First-principles data

Calculations on the gas-phase ligand-exchange reaction InCl3 + BBr3 → InBrCl2 + BBr2Cl with transition-state theory with Eckart tunneling on ωB97M-V//ωB97X-D3(BJ) (remark: not checked against measurements; overstated, as the saddle lies below the reactants) yield a log10 k_HPL at 100 °C (k in cm³/molecule/s) of -11.9, a log10 k_HPL at 200 °C (k in cm³/molecule/s) of -12.5, a log10 k_HPL at 300 °C (k in cm³/molecule/s) of -12.9 and a log10 k_HPL at 400 °C (k in cm³/molecule/s) of -13.2.
With r2SCAN ΔSCF, we obtain for an O atom (neighbours Ga at 1.87 Å (which has 4 O), Ga at 1.87 Å (4 O), Ga at 1.92 Å (4 O)) in amorphous indium gallium zinc oxide with an atomic ratio of In:Ga:Zn = 2:3:1 (defect-free, melt-quenched sample 8) (remark: not checked against measurements; a learned potential made the glass) a ΔE_B(O 1s) with respect to the pristine-film O average of 0.67 eV.
With PBEsol on HSE06 geometries, we obtain for Be on C's site next to N on C's site in C in Fd-3m (charge 0, spin 1/2, about Cs symmetry, nucleus: C with 4 C at 1.53 to 1.55 Å, 2.41 Å from the atom with the most spin) an isotropic ¹³C hyperfine coupling constant of 13.0 MHz, a b(¹³C) (where A∥ = a + 2b) of 4.13 MHz and a spin-up minus spin-down electron count in the atom's Voronoi cell of 0.029 electrons.
With ωB97M-V/C-PCM//B3LYP-D4, we obtain for the aqueous oxidation of the Si-H bond of SiH(CH3)2-H (a cluster model of hydrogen-rich SiC or SiCO) by peracetic acid (3 further explicit waters, etchant at 1 mol/L, one-step oxidation) (remark: this method missed its lab check; B3LYP-D4 and ωB97M-V disagree, so the saddle may be misplaced; probably too high, as this functional overestimates saddles with a long O-O bond) a ΔG‡ at 25 °C (maximum rise in G from the reactants or any prior minimum) of 144.1 kJ mol⁻¹ and a log10 of the per-bond transition state theory rate in s⁻¹ at 25 °C in 1 M etchant of -12.4.
Calculations on the dissociation of adsorbed N2O into adsorbed N2 and O on CH2CHCHCH2-precovered Mo(110) (1.8 CH2CHCHCH2 per nm²) (slab area 1.12 × 10⁻¹⁴ cm² per cell) with RPBE//rev-vdW-DF2 (remark: the layer rearranges into a higher form than its reference, and a lower one may exist; an adsorbed state may be short-lived; it may split as it lands; the layer has a lower arrangement that the search missed; no saddle, as the path falls straight to the products; the top lies below the separated reactants or products) yield an E_a along the proposed path (from the adsorbed reactant) of -0.01 eV.
Calculations on the surface reaction MoCl5_ad → MoCl4_ad + Cl_ad on Si-terminated Mo3Si(110) in the presence of 17.7 coadsorbed Mo per nm² (slab area 1.35 × 10⁻¹⁴ cm² per cell) with harmonic transition-state theory on r2SCAN+rVV10//rev-vdW-DF2 (remark: the same calculation in rev-vdW-DF2 missed its lab check on clean surfaces' barriers; an adsorbed state may be short-lived; it may split as it lands; may be too fast, as any rise to the separated fragments isn't counted; a reactant or product has no intact minimum; further bonds break past the saddle) yield a decadic logarithm of the forward rate coefficient in s⁻¹ at 200 °C of 12.1, a decadic logarithm of the forward rate coefficient in s⁻¹ at 300 °C of 12.2 and a decadic logarithm of the forward rate coefficient in s⁻¹ at 400 °C of 12.3.
Calculations on Mg on Ga's site near the interface of pseudomorphic Al0.25Ga0.75N on GaN(0001) (4.0 Å into the Al0.25Ga0.75N from interface 1, the Ga face, (0001), of GaN against Al0.25Ga0.75N) with HSE06 (remark: one site in one model; shallow levels aren't counted) yield an equilibrium charge state with E_F = E_VBM of GaN of 0.00 e and a q(E_F = E_CBM), GaN of -1 e.
With LAK on r2SCAN geometries, we obtain for Sb-doped Zn2SnO4 (P4122) with 6.25% of the Sn sites substituted (7.7×10²⁰ cm⁻³) (periodic dopants in the neutral charge state, lattice vectors of the r2SCAN-relaxed undoped host, spin-orbit effects omitted) (remark: not checked against measurements) a scattering potential of the dopant for conduction electrons (product of cell volume and r.m.s. matrix element, wave vector change 0.63 Å⁻¹, 1.11 eV from the band edge) of 84 eV Å³.
With BEEF-vdW on rescaled rev-vdW-DF2 geometries, we obtain for outward transport of nitrogen atoms at the PtSi (011) facet terminated by silicon (axis order b < a < c, 1.3 nm⁻² of N, most stable site (depth ≤ 2.37 Å) to most stable surface site) (remark: not checked against measurements; a whole plane shifted sideways, so it may depend on the slab's size; the saddle leads to a state with a displaced host atom; not the effective barrier, as the route passes a lower minimum that would trap the atom) an energy of the saddle point relative to the starting site, without zero-point energy of 1.35 eV.
With HISS, we obtain for a nitrogen dopant on an oxygen site in A-type lanthanum oxide (total magnetization (μB): 1 for q = +2, 0 for q = +1) (remark: one charge is never the lowest (negative U); the host also self-traps holes; such barriers missed their lab check, and real ones can be far lower) a classical thermal barrier for hole capture from the 1D configuration-coordinate model, starting charge state +1 of 0.35 eV and a nonradiative hole capture barrier in the Marcus approximation, charge state +1 before capture of 0.33 eV.
With HSE06, we obtain for antisite carbon on the silicon sublattice paired with a vacancy on the silicon sublattice in 3C-silicon carbide in F-43m (3C polytype, charge -1, spin 3/2, about Cs symmetry, nucleus: Si with 4 C at 1.83 to 1.94 Å, 3.51 Å from the atom with the most spin, mean of 2 alike) (remark: the isotropic part lacks core polarization) a ²⁹Si A-tensor principal component of least magnitude of 8.01 MHz, a ²⁹Si A-tensor principal component of second-largest magnitude of 8.51 MHz and a ²⁹Si HF tensor principal value A_ii (largest in magnitude) of 8.83 MHz.
With B3LYP-D4/C-PCM with no outer waters, we obtain for aqueous-phase [Cd(C2H5O7P2)(H2O)4]− (octahedral, singlet, ligand bound by 2 phosphoryl O, protonated at alcohol O and phosphoryl O; ligand, in any protonation state: 1-hydroxyethane-1,1-diphosphonate) a highest ν_harm of 3828 cm⁻¹.
With RPBE//rev-vdW-DF2, we obtain for the reaction Al(CH3)2Cl* → Al(CH3)Cl* + CH3* on Al-terminated γ-TiAl(110) precovered with 6.6 I per nm² (1.37 nm² cell) (remark: the saddle has no imaginary mode on a rigid slab; the surface itself rearranges; the layer rearranges into a higher form than its reference, and a lower one may exist; may include a further rebuilding of the surface; it binds differently on the clean surface) a transition-state energy relative to that on the clean surface, both referenced to the gas phase of 3.53 eV.
Calculations on an O atom (bonded to 4 In; to 3 In and 1 Ga without the defect; 3.39 Å from the defect) at an O vacancy with one H 2.5 Å away (charge -1; as H on metal; the missing O was bonded to 3 In and 1 Ga; the metals nearest to the vacant site are Ga at 1.6 Å, In at 2.1 Å, In at 2.2 Å, In at 2.4 Å and In at 3.6 Å) in amorphous indium gallium zinc oxide with an atomic ratio of In:Ga:Zn = 10:1:1 with r2SCAN (remark: not checked against measurements; a learned potential made the glass; the structure isn't a minimum in HSE06; metals trap two of the electrons, and in HSE06 such forms are almost never as stable as charge +1; without the cell's charged background, about 0.2 eV higher per unit of positive charge; with the core hole its sign may differ) yield an O 1s binding energy shift in the initial-state approximation, relative to the O mean in the pristine film of -0.22 eV and an initial-state O 1s core-level binding energy shift relative to the same atom in the defect-free structure of -0.40 eV.
With HSE06, we obtain for a silver dopant on a gallium site in gallium arsenide (GaAs) (charge state -1, total spin 1/2, approximate point group C1) (remark: sensitive to the k-mesh) a N↑ − N↓ summed over all Ag atoms of 0.14 electrons, a N↑ − N↓ summed over all As atoms of 0.76 electrons and a N↑ − N↓ summed over all Ga atoms of 0.10 electrons.
Calculations on the reaction N-H* + LaCp3 → N-La(C5H5)2* + CpH (first ligand exchange) on β-Si3N4(0001) with 6.0 NH2 and 6.0 NH per nm² (1.50 nm² cell) with HSE06-D3(BJ)//r2SCAN+rVV10 yield a computed HOMO–LUMO gap of the thin slab before reaction (including surface states) of 4.14 eV, a highest occupied level of the slab relative to the vacuum level before the reaction of -4.87 eV, an E_LUMO of the slab vs. vacuum (before the step) of -0.73 eV, a computed E_LUMO − E_HOMO of the thin slab after the step (surface states counted, any volatile product removed) of 4.25 eV, an energy of the slab's highest occupied state with respect to vacuum after reaction and desorption of any gaseous byproduct of -5.48 eV and a lowest unoccupied energy level of the product slab with respect to vacuum, without any gaseous by-product of -1.23 eV.
With HSE06, we obtain for a Si atom (bonded to 4 O at 1.56 to 1.66 Å; 3.5 Å from the defect's centre; 0.9 Å into the amorphous SiO2 from the interface) at an O vacancy with 2 Al in place of Hf and Zr beside it (charge +2; 1.2 Å into the orthorhombic Hf0.5Zr0.5O2 from the interface) in a stack of orthorhombic Hf0.5Zr0.5O2(100) film on an amorphous SiO2 substrate (remark: one small model of the interface; the alloy is an ordered stand-in) a net charge on Si from ground-state IAO population analysis of 1.78 e.
Calculations on the reaction Si-C + H2S → Si-SH + H-C of one molecule with one Si-C bond in a-SiC:H with 42 at.% H (modeled as Si40C44H60) (at a representative 1.9 Å Si–C bond, with the attacked Si coordinated by 4 C, and the leaving C by 2 H and 2 Si at 106°, 108° and 109° to that bond) with r2SCAN+rVV10 (remark: the glass is a bond-switching model) yield a zero-point shift in the energy of the molecular precursor state at the bond (free gas and empty glass as reference) of 0.11 eV and a ZPE correction to the reaction energy (from the gas-phase molecule and pristine glass) of 0.22 eV.
Calculations on the binding of C6H4O2²⁻ to [Sc(C6H4O2)(H2O)4]⁺ in water to give [Sc(C6H4O2)2(H2O)2]⁻ and 2 H2O (ligand, in any protonation state: catecholate) with ωB97M-V/SMD//B3LYP-D4 with 12 explicit outer waters (remark: this method missed its lab check; the method's mean absolute error on like measurements is 2.5 log units) yield a log10 of the complex formation constant at 25 °C of 15.7 and a Δ_rG° at 25 °C of -89.9 kJ mol⁻¹.
With RPBE on r2SCAN geometries, we obtain for Ta solute in molybdenum monocarbide (MoC) in P-6m2 (rich limits from the elemental reference phases or the onset of spontaneous vacancy formation, neglecting secondary compound phases) (remark: not checked against measurements; this route is in doubt) an equilibrium activation energy for diffusion by the interstitial mechanism, relative to its most stable site (Mo-rich limit) of 12.27 eV and an equilibrium activation energy for diffusion by the interstitial mechanism, relative to its most stable site (C-rich limit) of 12.64 eV.
Calculations on the 14 O atoms (those within 4 Å of the defect) at an O vacancy holding one H (charge +1; as H on metal; the missing O was bonded to 2 Ga and 1 Zn; nearest metals Ga at 1.9 Å, Ga at 1.9 Å, Zn at 2.3 Å, Zn at 3.6 Å and Zn at 3.7 Å) in amorphous indium gallium zinc oxide with an atomic ratio of In:Ga:Zn = 1:4:1 with r2SCAN (remark: not checked against measurements; a learned potential made the glass; without the cell's charged background, about 0.2 eV higher per unit of positive charge) yield a mean initial-state ΔE_B(O 1s) relative to the same atoms with no defect of 0.15 eV.
With BEEF-vdW on rev-vdW-DF2 geometries, we obtain for an ordered monolayer of the sulfonic acid C8H18O3S (R-SO3H → RSO3* + H*, R = octyl, H* on a surface anion) on bare wurtzite ZnO(10-10) (remark: not checked against measurements; a small difference, which magnifies errors) a reaction energy per additional molecule as coverage goes from 2.39 to 2.98 nm⁻² (negative if favourable) of -3.7 eV and a reaction energy per additional molecule as coverage goes from 2.98 to 3.98 nm⁻² (negative if favourable) of -1.9 eV.
Calculations on gaseous Hf(SiMe3)(OMe)3 (name: trimethoxo(trimethylsilyl)hafnium) with G0W0@ωB97X-D3(BJ)//ωB97X-D3(BJ) (remark: not checked against measurements) yield a binding energy of occupied level 7, counted from the highest, with levels of like energy grouped of 13.8 eV, a binding energy of occupied level 8, counted from the highest, with levels of like energy grouped of 14.8 eV, a binding energy of occupied level 9, counted from the highest, with levels of like energy grouped of 15.2 eV, a binding energy of occupied level 10, counted from the highest, with levels of like energy grouped of 15.4 eV, a binding energy of occupied level 11, counted from the highest, with levels of like energy grouped of 15.5 eV and a binding energy of occupied level 12, counted from the highest, with levels of like energy grouped of 15.8 eV.
Calculations on the gas-phase abstraction Ru(Me-amd)2(CO)2 + CH3 → Ru(CH3NC(CH2)NCH3)(Me-amd)(CO)2 + CH4 (Me-amd: N,N'-dimethylacetamidinate) with transition-state theory with Eckart tunneling on ωB97M-V//ωB97X-D3(BJ) (remark: not checked against measurements) yield a log10 k_HPL at 100 °C (k in cm³/molecule/s) of -18.5, a log10 k_HPL at 200 °C (k in cm³/molecule/s) of -17.5, a log10 k_HPL at 300 °C (k in cm³/molecule/s) of -16.8 and a log10 k_HPL at 400 °C (k in cm³/molecule/s) of -16.2.